Computed values

| crystal | symmetry | case | theory | remark | result |
|---|---|---|---|---|---|
| MnZnTe2 | P-3m1, No. 164 | - | GGA-PBEsol | doubtful | lattice constant c 6.434 Å |
| Lu2InGaO6 | P-6m2 | - | GGA-PBEsol | doubtful | lattice constant c 11.88 Å; mean distance from the Lu site to its 6 nearest neighbours 2.252 Å |
| Mo3ReS8 | P-6m2, No. 187 | +2% uniaxial strain parallel to [11-20] | PBE+D3(BJ) | - | lattice constant c 23.88 Å; density 5.837 g/cm³; mean distance to the nearest neighbour 2.393 Å; shortest distance from S to its first shell of neighbours 2.386 Å; longest distance from S to its first shell of neighbours 2.411 Å; mean transverse strain -0.358 % |
| ZrTaC2 | R-3m, No. 166 | - | GGA-PBEsol | doubtful | lattice constant c 15.80 Å |